First-principles data

r²SCAN + Boltzmann transport with a constant mean free path run on BaPtAs2 (Cmcm), r2SCAN structure, axes c < a < b (remark: this method missed its lab check; so anisotropic that a polycrystal's value can lie far from the mean) finished: ordinary low-field Hall coefficient R_H for B ∥ a at 295 K (negative for electrons) = -6.30 ×10⁻¹⁰ m³/C, ordinary Hall coefficient for B ∥ b and ω_cτ ≪ 1 at 295 K (R_H < 0 for electrons) = 1.70 ×10⁻¹⁰ m³/C, ordinary Hall coefficient R_0 in the low-field limit (T = 295 K, H ∥ c, negative for electrons) = 11.5 ×10⁻¹⁰ m³/C, ordinary Hall coefficient R_0 in the weak-field limit at 295 K, averaged over directions (negative for electron-like carriers) = 2.29 ×10⁻¹⁰ m³/C
LAK + Boltzmann transport with a constant mean free path run on YNi₂Al₃ (P6/mmm), r2SCAN structure (remark: the same calculation in r2SCAN missed its lab check; the mean Hall coefficient's sign depends on the scattering that is assumed) finished: ordinary low-field Hall coefficient R_H for B ∥ a at 295 K (negative for electrons) = 1.23 ×10⁻¹⁰ m³/C, ordinary Hall coefficient R_0 in the low-field limit (T = 295 K, H ∥ c, negative for electrons) = -12.4 ×10⁻¹⁰ m³/C, ordinary Hall coefficient R_0 in the weak-field limit at 295 K, averaged over directions (negative for electron-like carriers) = -3.31 ×10⁻¹⁰ m³/C
LAK + Boltzmann transport with a constant relaxation time run on YPtP (P6̄m2), r2SCAN structure (remark: the same calculation in r2SCAN missed its lab check on Hall coefficients for a constant mean free path; a component's sign depends on the scattering that is assumed) finished: ordinary low-field Hall coefficient R_H for B ∥ a at 295 K (negative for electrons) = 0.315 ×10⁻¹⁰ m³/C, ordinary Hall coefficient R_0 in the low-field limit (T = 295 K, H ∥ c, negative for electrons) = 16.7 ×10⁻¹⁰ m³/C, ordinary Hall coefficient R_0 in the weak-field limit at 295 K, averaged over directions (negative for electron-like carriers) = 5.78 ×10⁻¹⁰ m³/C
r²SCAN+SOC + Boltzmann transport with a constant mean free path run on A15 Zr₃Au, r2SCAN structure (remark: the same calculation in r2SCAN missed its lab check; the mean Hall coefficient's sign depends on the scattering that is assumed) finished: ordinary R_H (295 K, B → 0) = 0.196 ×10⁻¹⁰ m³/C
PBEsol + Boltzmann transport with a constant relaxation time run on LaRhIn₂ (Cmcm), r2SCAN structure, axes a < c < b (remark: the same calculation in r2SCAN missed its lab check on Hall coefficients for a constant mean free path) finished: ordinary low-field Hall coefficient R_H for B ∥ a at 295 K (negative for electrons) = -0.593 ×10⁻¹⁰ m³/C, ordinary Hall coefficient for B ∥ b and ω_cτ ≪ 1 at 295 K (R_H < 0 for electrons) = 6.92 ×10⁻¹⁰ m³/C, ordinary Hall coefficient R_0 in the low-field limit (T = 295 K, H ∥ c, negative for electrons) = 2.40 ×10⁻¹⁰ m³/C, ordinary Hall coefficient R_0 in the weak-field limit at 295 K, averaged over directions (negative for electron-like carriers) = 2.91 ×10⁻¹⁰ m³/C
PBEsol + Boltzmann transport with a constant mean free path run on Mg₃Pt₂Al (Fd3̄m), r2SCAN structure (remark: the same calculation in r2SCAN missed its lab check) finished: ordinary R_H (295 K, B → 0) = -0.758 ×10⁻¹⁰ m³/C
LAK + Boltzmann transport with a constant relaxation time run on ZrSb (P2₁3), r2SCAN structure (remark: the same calculation in r2SCAN missed its lab check on Hall coefficients for a constant mean free path; the mean Hall coefficient's sign depends on the scattering that is assumed) finished: ordinary R_H (295 K, B → 0) = -0.561 ×10⁻¹⁰ m³/C
r²SCAN+SOC + Boltzmann transport with a constant relaxation time run on SrPtIn (Pnma), r2SCAN structure, axes b < a < c (remark: the same calculation in r2SCAN missed its lab check on Hall coefficients for a constant mean free path; so anisotropic that a polycrystal's value can lie far from the mean) finished: ordinary low-field Hall coefficient R_H for B ∥ a at 295 K (negative for electrons) = 5.88 ×10⁻¹⁰ m³/C, ordinary Hall coefficient for B ∥ b and ω_cτ ≪ 1 at 295 K (R_H < 0 for electrons) = -2.52 ×10⁻¹⁰ m³/C, ordinary Hall coefficient R_0 in the low-field limit (T = 295 K, H ∥ c, negative for electrons) = 3.27 ×10⁻¹⁰ m³/C, ordinary Hall coefficient R_0 in the weak-field limit at 295 K, averaged over directions (negative for electron-like carriers) = 2.21 ×10⁻¹⁰ m³/C
r²SCAN+SOC + Boltzmann transport with a constant mean free path run on CaPd₃O₄ (Pm3̄n), r2SCAN structure (remark: the same calculation in r2SCAN missed its lab check; it has a gap, or nearly one, in some functional, so may be no metal) finished: ordinary R_H (295 K, B → 0) = -5.00 ×10⁻¹⁰ m³/C
HSE06 + Boltzmann transport with a constant mean free path run on BaZnSn (P63/mmc), r2SCAN structure (remark: the same calculation in r2SCAN missed its lab check; the mean Hall coefficient's sign depends on the scattering that is assumed; so anisotropic that a polycrystal's value can lie far from the mean) finished: ordinary low-field Hall coefficient R_H for B ∥ a at 295 K (negative for electrons) = -59.9 ×10⁻¹⁰ m³/C, ordinary Hall coefficient R_0 in the low-field limit (T = 295 K, H ∥ c, negative for electrons) = 23.1 ×10⁻¹⁰ m³/C, ordinary Hall coefficient R_0 in the weak-field limit at 295 K, averaged over directions (negative for electron-like carriers) = -32.2 ×10⁻¹⁰ m³/C
HSE06 + Boltzmann transport with a constant relaxation time run on Li3Tl (Fm-3m), r2SCAN structure (remark: the same calculation in r2SCAN missed its lab check on Hall coefficients for a constant mean free path) finished: ordinary R_H (295 K, B → 0) = 1.13 ×10⁻¹⁰ m³/C
HSE06 + Boltzmann transport with a constant relaxation time run on La3Pd4Zn4 (Immm), r2SCAN structure, axes a < b < c (remark: the same calculation in r2SCAN missed its lab check on Hall coefficients for a constant mean free path) finished: ordinary low-field Hall coefficient R_H for B ∥ a at 295 K (negative for electrons) = -2.64 ×10⁻¹⁰ m³/C, ordinary Hall coefficient for B ∥ b and ω_cτ ≪ 1 at 295 K (R_H < 0 for electrons) = 0.627 ×10⁻¹⁰ m³/C, ordinary Hall coefficient R_0 in the low-field limit (T = 295 K, H ∥ c, negative for electrons) = -0.763 ×10⁻¹⁰ m³/C, ordinary Hall coefficient R_0 in the weak-field limit at 295 K, averaged over directions (negative for electron-like carriers) = -0.926 ×10⁻¹⁰ m³/C